Computed values

We ran r2SCAN+rVV10 on Hf0.5Zr0.5O2:Ge (Pca2₁, Ge on 6.25% of cation sites) (in-plane lattice fixed to the polar phase's (111) plane at 0% biaxial strain, most stable orientation of this phase, one Hf15Zr15Ge2O64 special quasirandom structure) (remark: not checked against measurements) and found that its calculated E_gap (counting any defect levels) is 4.4 eV.
We ran DFT (PBEsol) on polar orthorhombic (Pca21) ZrO2 with In on 12.5% of the cation sites and compensating vacancies on 3.12% of the O sites (stress-free, one quasi-random Zr28In4O62 cell) (remark: not checked against measurements) and found that its calculated E_gap (counting any defect levels) is 3.3 eV.
We ran HSE06 on r2SCAN+rVV10 geometries on polar orthorhombic (Pca21) ZrO2 with Y on 6.25% of the cation sites, Ce on 3.12% of the cation sites and compensating vacancies on 1.56% of the O sites (stress-free, one quasi-random Zr29Y2CeO63 cell) (remark: not checked against measurements) and found that its calculated E_gap (counting any defect levels) is 3.6 eV.
We ran HSE06 hybrid DFT on monoclinic (P21/c) HfO2 with Tb on 12.5% of the cation sites and compensating vacancies on 3.12% of the O sites (stress-free, one quasi-random Hf28Tb4O62 cell) (remark: not checked against measurements; 4f levels left out) and found that its calculated E_gap (counting any defect levels) is 5.3 eV.
We ran HSE06 on r2SCAN+rVV10 geometries on polar orthorhombic (Pca21) Hf0.5Zr0.5O2 with Ti on 6.25% of the cation sites ((001) film at +1% biaxial strain, one quasi-random Hf15Zr15Ti2O64 cell, uniform polarization reversal with oxygen crossing the cation planes, through Pbcm) and found that its calculated E_gap (at the transition state) is 4.6 eV.
When a 0°-aligned WSe2/WSe2 bilayer (bottom layer AbA, top layer BcB) (biaxially strained by -4%, stacking written from the bottom layer up, anion sites capitalized) is calculated with rev-vdW-DF2 with spin-orbit coupling (remark: not checked against measurements), the calculated E_gap is 0.9 eV.
When boron-doped wurtzite AlN (16.7% of cation sites) ((0001) film, εxx = εyy = -1%, single SQS cell (Al40B8N48)) is calculated with HSE06 on r2SCAN+rVV10 geometries (remark: this method missed its lab check), the calculated E_gap (counting any defect levels) is 5.9 eV.
We ran HSE06 on r2SCAN+rVV10 geometries on polar orthorhombic (Pca2_1) ZrO2, Gd on 12.5% of cation sites, Si on 6.25% of cation sites, compensating O vacancies on 3.12% of O sites (cell relaxed to zero stress, single Zr26Gd4Si2O62 SQS, all units switched together through Pbcm, oxygen penetrating the cation planes) (remark: the polar phase is strongly distorted; 4f levels left out) and found that its calculated E_gap (at the transition state) is 4.9 eV.
We ran HSE06 on r2SCAN+rVV10 geometries on sphalerite-type AlN with Ca and Ge occupying 12.5% and 12.5% of the cation sublattice, respectively (0 GPa, Al36Ca6Ge6N48 quasirandom supercell, single configuration) (remark: this method missed its lab check) and found that its calculated E_gap (counting any defect levels) is 3.3 eV.
When polar orthorhombic (Pca21) HfO2 with uncompensated vacancies on 3.12% of the O sites (stress-free, Hf32O62 cell, uniform polarization reversal through the tetragonal structure) is calculated with HSE06 on r2SCAN+rVV10 geometries, the calculated E_gap (at the transition state) is 2.3 eV.
We ran HSE06 on r2SCAN+rVV10 geometries on polar orthorhombic (Pca21) HfO2 ((001) film at -3% biaxial strain) (remark: not checked against measurements) and found that its calculated E_gap is 6.1 eV.
We ran HSE06 on r2SCAN+rVV10 geometries on perovskite (SrTiO3)_4 containing 1 substitutional Zr at Ti positions (commensurately strained (001) thin film on SrVO3, film space group P4) (remark: not checked against measurements; for one orientation of the dopants) and found that its calculated E_gap is 3.8 eV.
We ran HSE06 on r2SCAN+rVV10 geometries on Zn-Ti co-doped h-BN-like Al0.67Sc0.33N (4.17% Zn, 4.17% Ti of cation sites), constrained to be planar (0 GPa, Al28Sc16Ti2Zn2N48 quasirandom supercell, single configuration) (remark: this method missed its lab check) and found that its calculated E_gap (counting any defect levels) is 2.3 eV.
When Gd,Nb-codoped polar orthorhombic ZrO2 (Pca2₁) with 3.12% Gd and 3.12% Nb on the cation sites (stress-free, single Zr30GdNbO64 special quasirandom structure, collective polarization reversal through the nonpolar tetragonal intermediate) is calculated with HSE06 on r2SCAN+rVV10 geometries (remark: 4f levels left out), the calculated E_gap (at the transition state) is 4.9 eV.
When two-layer HfS2 with antiparallel alignment and atomic planes ordered AbC AcB from bottom to top (compressed along the stacking direction at 8 GPa, stacking written bottom first, anions in caps) is calculated with HSE06 on r2SCAN+rVV10 geometries (remark: not checked against measurements), the calculated E_gap is 1.9 eV.
We ran HSE06 on r2SCAN+rVV10 geometries on Fe-doped polar orthorhombic HfO2 (Pca2₁) with Fe on 12.5% of cation sites and charge-compensating vacancies on 3.12% of O sites (σ = 0, Hf28Fe4O62 SQS (one configuration), lowest path found for P reversal of 32 f.u., no constraint on the path) (remark: the saddle is unconfirmed) and found that its calculated E_gap (at the transition state) is 3.8 eV.
When tetragonal (P42/nmc) HfO2 with Y on 6.25% of the cation sites, Sc on 6.25% of the cation sites and compensating vacancies on 3.12% of the O sites (stress-free, one quasi-random Hf28Y2Sc2O62 cell) is calculated with HSE06 on r2SCAN+rVV10 geometries (remark: not checked against measurements; the tetragonal cell is distorted, and is tetragonal only on average), the calculated E_gap (counting any defect levels) is 5.9 eV.
We ran HSE06 on r2SCAN+rVV10 geometries on the 180° domain wall on (010) in polar orthorhombic (Pca21) ZrO2 (with the tetragonal pattern kept and the polar layers shifted by half a cell, strained across the polar axis by -3% along a and 0% along b) (remark: not checked against measurements) and found that its calculated E_gap (of a single domain, on the supercell's k-mesh) is 5.6 eV, its calculated E_gap (with the walls, on the supercell's k-mesh) is 5.5 eV, its VBM energy measured from the VBM of a single domain is 0.06 eV and its CBM relative to the single-domain CBM is -0.03 eV.
We ran HSE06 on r2SCAN+rVV10 geometries on Sm-doped monoclinic ZrO2 (P21/c) with Sm on 6.25% of cation sites and charge-compensating vacancies on 1.56% of O sites (0 GPa, Zr30Sm2O63 quasirandom supercell, single configuration) (remark: not checked against measurements; 4f levels left out) and found that its calculated E_gap (counting any defect levels) is 5.2 eV.
We ran HSE06 on r2SCAN+rVV10 geometries on polar orthorhombic (Pca21) HfO2 with Ce on 37.5% of the cation sites (stress-free, one quasi-random Hf20Ce12O64 cell, lowest unconstrained path found for polarization reversal in 32 formula units) (remark: the polar phase is strongly distorted) and found that its calculated E_gap (at the transition state) is 3.7 eV.
When B4 AlN with 4.17% cation deficiency and 4.17% nitrogen deficiency in the form of charge-compensating vacancies (no applied stress or strain, modeled with an Al46N46 cell) is calculated with HSE06 on r2SCAN+rVV10 geometries (remark: this method missed its lab check), the calculated E_gap (counting any defect levels) is 2.7 eV.
When a 4-layer stack of H-MoTe2 in AbA BcB CbC BaB stacking (sites lettered from the bottom, anions in capitals) is calculated with optB86b-vdW (remark: not checked against measurements), the calculated E_gap is 0.8 eV.
We ran HSE06 on r2SCAN+rVV10 geometries on antipolar orthorhombic (Pbca) ZrO2 co-doped with 12.5 cat.% Gd and 12.5 cat.% Ta (0 GPa, Zr24Gd4Ta4O64 quasirandom supercell, single configuration) (remark: not checked against measurements; 4f levels left out) and found that its calculated E_gap (counting any defect levels) is 5.0 eV.
We ran HSE06 on r2SCAN+rVV10 geometries on zinc-blende-type Al0.67Sc0.33N alloyed with Ga at a cation fraction of 16.7% (0 GPa, Al24Sc16Ga8N48 quasirandom supercell, single configuration) (remark: this method missed its lab check) and found that its calculated E_gap (counting any defect levels) is 4.1 eV.